Computed values

tetragonal CaRh2Ge2 (space group #129) / r²SCAN / formation energy: -0.79 eV/atom
hexagonal PrNi5 (space group #191) / r²SCAN / formation energy: -0.22 eV/atom [experimental value: formation enthalpy -160.6 kJ/mol (CaCu5 type)]
trigonal Mg3RhPt2 (space group #164) / r²SCAN / formation energy: -0.80 eV/atom
Na2Ga2As3 (space group P21/c) / r²SCAN / formation energy: -0.53 eV/atom